First-principles data

Calculations on AsSbTa (P1, No. 1) with DFT (PBEsol) yield an enthalpy of mixing ΔH_mix from the C2/m end members TaAs2 and TaSb2 of 36.23 meV/atom.
Calculations on ordered TaSb0.25As1.75 (P1, No. 1) with SOGGA (remark: doubtful: it includes the strain energy of another functional's geometry) yield an enthalpy of mixing ΔH_mix from the C2/m end members TaAs2 and TaSb2 of 18.89 meV/atom.